Calculated properties

## Co7Cu [Imm2], (100) surface, 6.1 Å film
r²SCAN results
net magnetization: 1.66 μ_B/atom

## WO2 [Fm-3m], (110) surface, 5.2 Å film
HSE results
remark: doubtful: it includes the strain energy of another functional's geometry
surface energy σ: 1.20 J/m2

## Sr2CuO3 [Immm], Ga substituting for Cu, 1 in 5
HSE results
remark: doubtful: the average over energy may be far from the value at the Fermi level itself, and can even change the other way
DOS within ~0.4 eV of EF: 0.106 states/eV per atom

## alpha-B₂CU(001) slab, 4.1 Å thick layer
SG4 results
remark: doubtful: it includes the strain energy of another functional's geometry
surface energy σ: 3.44 J/m2

## HfNbO4 [P-421m], F substituting for O (next to 2 Hf and 1 Nb), 1 in 16
SOGGA results
DOS within ~0.4 eV of EF: 0.505 states/eV per atom

## AsBiSb₂Sc₄ [No. 10], Bi_Sc⁰ defect (next to 1 As, 2 Bi and 3 Sb), pure-element reservoirs, 32-atom supercell
r²SCAN results
defect formation energy: 3.65 eV

## Cu₂FeNi(110) slab [No. 99], 5.3 Å thick layer
r²SCAN results
average distance from each atom to its closest neighbor: 2.454 Å
distance between the top and bottom atomic planes of the slab: 3.550 Å
shortest interatomic distance: 2.409 Å

## AlGa₃La₄O₁₂ [No. 2]
GGA-PBEsol results
mass density: 7.108 g/cm^3
average distance from each atom to its closest neighbor: 2.033 Å
unit-cell parameter a: 5.445 Å
lattice constant b: 5.475 Å
length of lattice vector c: 7.710 Å
average bond length from Ga to its 6 closest atoms: 1.975 Å

## ZrCoGe [Pnma], (001) surface, 14.3 Å film
DFT-LDA results
remark: doubtful: it includes the strain energy of another functional's geometry
surface energy σ: 2.71 J/m2

## InSb [No. 129]
HSE results
DOS within ~0.4 eV of EF: 0.279 states/eV per atom

## NiRh₄Si₂ [No. 166]
HSE results
remark: doubtful: a missing or small moment may come from starting with too little spin, or none
DOS within ~0.2 eV of EF: 0.514 states/eV per atom

## HfZrPtSe6 [Cm]
HSE results
computed maximum gap around the Fermi energy: 1.228 eV
computed highest occupied to lowest unoccupied eigenvalue gap: 1.228 eV